Simulation summary

When the Al_Si–Al_Si center in diamond cubic silicon (charge -1, spin 1/2, about D3d symmetry, nucleus: Si with 4 Si at 2.35 to 2.36 Å, 3.74 Å from the atom with the most spin, mean of 6 alike) is calculated with r2SCAN on HSE06 geometries, the spin density integrated over the atom's Voronoi cell is 0.027 electrons. We ran r2SCAN on HSE06 geometries on the F_C–F_i center in 4H-silicon carbide (4H polytype, charge +1, spin 1/2, on the quasi-cubic site of C, about C1 symmetry, nucleus: Si with 1 F at 1.82 Å and 3 C at 1.83 to 1.86 Å, with the most spin) (remark: probably depends on the cell's size) and found that its spin density integrated over the atom's Voronoi cell is 0.131 electrons. When a Si_N center in beta-silicon nitride (charge 0, spin 1/2, on the N site with 3 Si at a mean 1.73 Å, about C3h symmetry, nucleus: Si with 3 Si at 2.12 Å, part of the defect and with the most spin) is calculated with PBEsol on HSE06 geometries (remark: this charge is never the stable one), the spin density integrated over the atom's Voronoi cell is 0.513 electrons. When an In_i center in ZB indium(III) phosphide (charge +2, spin 1/2, about Td symmetry, nucleus: In with 4 P at 2.54 to 2.64 Å, 5.26 Å from the atom with the most spin, mean of 4 alike) is calculated with r2SCAN on HSE06 geometries, the spin density integrated over the atom's Voronoi cell is 0.056 electrons. When interstitial H in monoclinic ZrO2 in P21/c (charge 0, spin 1/2, about C1 symmetry, nucleus: Zr with 7 O at 2.05 to 2.29 Å, 3.32 Å from the atom with the most spin) is calculated with PBEsol on HSE06 geometries (remark: this charge is never the stable one), the spin density integrated over the atom's Voronoi cell is 0.058 electrons. When the B_Si–C_O center in α-quartz silicon dioxide in P3221 (charge -1, spin 1, about C1 symmetry, nucleus: C with 1 B at 1.59 Å and 1 Si at 1.78 Å, part of the defect and with the most spin) is calculated with r2SCAN on HSE06 geometries, the spin density integrated over the atom's Voronoi cell is 1.667 electrons. When Ge on Al's site next to a vacancy of O in α-Al2O3 in R-3c (charge 0, spin 1/2, about C1 symmetry, nucleus: Al with 5 O at 1.85 to 1.97 Å, 2.91 Å from the atom with the most spin) is calculated with PBEsol on HSE06 geometries, the spin density integrated over the atom's Voronoi cell is 0.187 electrons. We ran HSE06 on the B_Ge–H_i center in zinc-blende Si0.5Ge0.5 (an ordered alloy, charge -1, spin 1/2, about C3v symmetry, nucleus: Si with 1 H at 1.75 Å and 3 Ge at 2.37 Å, with the most spin) (remark: this charge is never the stable one; probably depends on the cell's size) and found that its spin density integrated over the atom's Voronoi cell is 0.239 electrons, its s-orbital spin population in the atom's PAW sphere is 0.020 electrons and its atomic p spin population ρp (PAW sphere) is 0.097 electrons. We ran DD-PBE0 on HSE06 geometries on the F_O–N_O center in baddeleyite-type hafnium dioxide (charge -1, spin 1/2, on the O site with 4 Hf at a mean 2.20 Å and the O site with 3 Hf at a mean 2.08 Å, about C1 symmetry, nucleus: Hf with 7 O at 2.04 to 2.24 Å, 3.53 Å from the atom with the most spin) and found that its spin density integrated over the atom's Voronoi cell is 0.011 electrons. We ran HSE06 on P on Si's site in HfSiO4 in I41/amd (charge 0, spin 1/2, about C2 symmetry, nucleus: Si with 4 O at 1.62 to 1.63 Å, 5.5 Å from the atom with the most spin, mean of 2 alike) (remark: this charge is never the stable one) and found that its spin density integrated over the atom's Voronoi cell is 0.001 electrons. When interstitial O in hexagonal La2O3 in P-3m1 (charge +1, spin 1/2, about Ci symmetry, nucleus: La with 7 O at 2.28 to 2.73 Å, 2.55 Å from the atom with the most spin, mean of 2 alike) is calculated with HSE06 (remark: this charge is never the stable one), the spin density integrated over the atom's Voronoi cell is 0.009 electrons, the s-orbital spin population in the atom's PAW sphere is 0.001 electrons, the atomic p spin population ρp (PAW sphere) is 0.008 electrons, the d contribution to the site's PAW-sphere spin magnetisation is -0.001 electrons and the f-orbital spin population in the atom's PAW sphere is 0.001 electrons. We ran r2SCAN on HSE06 geometries on a v_Sn center in rutile stannic oxide (charge -1, spin 1/2, about C1 symmetry, nucleus: Sn with 6 O at 2.04 to 2.09 Å, 4.13 Å from the atom with the most spin) (remark: the state is in doubt) and found that its spin density integrated over the atom's Voronoi cell is 0.000 electrons. When a N_O center in bixbyite yttrium(III) oxide (charge +2, spin 1/2, about C1 symmetry, nucleus: Y with 6 O at 2.16 to 2.56 Å, 3.43 Å from the atom with the most spin, mean of 2 alike) is calculated with PBEsol on HSE06 geometries, the spin density integrated over the atom's Voronoi cell is 0.005 electrons.